Task: estimate the HSE result for wurtzite InN in P63mc.
Answer: calculated smallest valence-to-conduction band gap at the same k-point 0.730 eV
In experiments on it, the band gap is 0.7 eV (wurtzite, 298 K, approximate).

Q: What does PBE0 give for C2N2Se3 in Pnma, No. 62 (cell parameters taken from C2N2S3)?
A: The calculated smallest valence-to-conduction band gap at the same k-point is 3.563 eV.

Q: What does RS-DDH give for C7H3BrN4 in P21 (at 1.5 GPa)?
A: The calculated smallest valence-to-conduction band gap at the same k-point is 4.792 eV.

Task: estimate the HSE result for AgSi2AsP2 in Cc, No. 9.
Answer: calculated smallest valence-to-conduction band gap at the same k-point 1.150 eV